The reaction Mg-O-H* + HfCl4 → Mg-O-HfCl3* + HCl (next cycle's ligand exchange; following O-H* + MgCp2 → O-Mg(C5H5)* + CpH and then O-Mg(C5H5)* + H2O → O-Mg(OH)* + CpH; the grafted Mg is bonded to two O and one OH of the surface) on α-cristobalite SiO2(101) with single silanols (one OH per surface Si) at 4.9 per nm² (periodic surface cell, 1.63 nm²) was studied in rev-vdW-DF2//r2SCAN+rVV10 (remark: r2SCAN+rVV10 missed its lab check on barriers; other bonds change too; the reference surface relaxed to a lower form), where its E_a from the adsorbed state equals 1.60 eV, its TS energy vs. separated reactants equals -0.23 eV, its reverse barrier from the adsorbed products equals 0.28 eV and its overall energy barrier including desorption (largest rise from any state to a later one) equals 1.78 eV.
The reaction Si-H* + Si(OEt)4 → Si-Si(OEt)3* + EtOH (ligand exchange on a hydrogen-ended surface) on Si(100)-(2×1):H, one H per surface dimer atom (periodic surface cell, 1.18 nm²) was studied in rev-vdW-DF2//r2SCAN+rVV10 (remark: not checked against measurements; crowded by its periodic images; the saddle covers only part of the step), where its E_a from the adsorbed state equals 1.94 eV, its TS energy vs. separated reactants equals 1.38 eV, its reverse barrier from the adsorbed products equals 1.11 eV and its overall energy barrier including desorption (largest rise from any state to a later one) equals 1.94 eV.